We ran DFT-r2SCAN on an iron interstitial defect in zircon-type hafnium silicate and found that its Bader charge on Fe for defect charge state q = +2 is 1.38 e, its Bader charge on Fe for defect charge state q = +1 is 0.93 e, its Bader charge on Fe for defect charge state q = 0 is 0.46 e, its Bader charge on Fe for defect charge state q = -1 is 0.06 e and its Bader charge on Fe for defect charge state q = -2 is -0.49 e. When an iron interstitial defect in zinc-blende ZnS is calculated with DFT-r2SCAN, the Bader charge on Fe for defect charge state q = +3 is 1.20 e, the Bader charge on Fe for defect charge state q = +2 is 1.00 e, the Bader charge on Fe for defect charge state q = +1 is 0.67 e and the Bader charge on Fe for defect charge state q = 0 is 0.40 e. We ran r2SCAN+rVV10 on interstitial Fe in cristobalite-like GeSe2 (I-42d) (remark: this charge state isn't settled) and found that its Bader charge on Fe for defect charge state q = +2 is 0.98 e, its Bader charge on Fe for defect charge state q = +1 is 0.74 e, its Bader charge on Fe for defect charge state q = -1 is 0.71 e, its Bader charge on Fe for defect charge state q = -2 is 0.83 e and its Bader charge on Fe for defect charge state q = -4 is 0.80 e.